Calculated properties

1. chalcopyrite CdGeP2 in I-42d, (110) surface, 6.1 Å film: DFT-r2SCAN electron affinity 4.86 eV; vs experiment: CdGeP2 (chalcopyrite, I-42d): electron affinity 3.98 eV
2. rhombohedral SnSSe in R3m, neutral Se-on-Sn antisite (Se_Sn) (site 2 of 2), 24-atom simulation cell, with respect to the elemental phases: DFT (LDA) ΔEf 1.51 eV
3. monoclinic GeSi5N8 in Pm, neutral vacancy on the N sublattice (V_N) (site 5 of 8), 28-atom supercell: DFT-r2SCAN (remark: doubtful) total spin magnetic moment of the cell 0.500 Bohr magnetons, largest atomic spin magnetic moment 0.036 Bohr magnetons
4. orthorhombic Cd2SnO4: DFT-PBEsol calculated band gap Eg 0.48 eV
5. cubic diamond (C), (1 1 0)-oriented surface, 18.9 Å thick hydrogen-passivated film: PBE+D3 electron affinity 1.00 eV
6. rhombohedral Ge4Si3C in R3m, Al substituting for Si (Al_Si) (site 1 of 3), 1 of 12 replaced: vdW-DF-cx (remark: doubtful: it includes the strain energy of another functional's geometry) substitution energy -1.19 eV
7. TiNbMn3Fe in Cmc21: DFT (LDA) average nearest-neighbor distance around Mn (CN = 6) 2.343 Å
8. (0 0 1) monoclinic CaAgZn surface in C2/m, slab thickness = 21.1 Å: DFT-PBEsol mean density of states in a window of roughly ±0.2 eV centred on EF 0.542 states/eV per atom